Simulation summary

We ran ωB97X-D3(BJ) on the gas-phase protolysis Ni(acac)2 + HN(CH3)2 → Ni(N(CH3)2)(acac) + Hacac (Hacac: acetylacetone (enol), acac: acetylacetonate) and found that its length of the newly formed Ni–N bond in the first product is 1.79 Å, its MBO of the newly formed Ni–N bond in product 1 is 1.06, its charge on Ni in the first product from Hirshfeld population analysis is 0.32 e, its length of the newly formed H–O bond in the second product is 1.01 Å and its MBO of the newly formed H–O bond in product 2 is 0.86.